r²SCAN gives Si dissolved in AlRh (space group Pm-3m) (rich limits from the elemental reference phases or the onset of spontaneous vacancy formation, neglecting secondary compound phases) (remark: this method missed its lab check; this route is in doubt) an equilibrium activation energy for diffusion by the Rh vacancy mechanism, relative to its most stable site (Rh-rich limit) of 9.19 eV and an equilibrium activation energy Q for diffusion via Rh vacancies in the Al-rich limit, measured from its lowest-energy site of 3.85 eV.